Simulation summary

- GdSeI (Pmmn): HSE theoretical energy band gap 3.08 eV
- Fe$_{4}$Co$_{5}$ (110) surface (I4/mmm): RPBE RPBE E$_{ads}$(H$_{2}$O, molecular) -0.19 eV